{"formula": "YbGeI₄", "sg": "C2/m", "xc": "r2SCAN+rVV10", "shortest Ge–I bond length [Å]": 3.02, "shortest Yb–I bond length [Å]": 3.08}
{"formula": "RbZnSbTe₃", "sg": "Cmcm", "xc": "r2SCAN+rVV10", "shortest Zn–Te bond length [Å]": 2.64, "shortest Sb–Te bond length [Å]": 3.03, "shortest Rb–Te bond length [Å]": 3.68}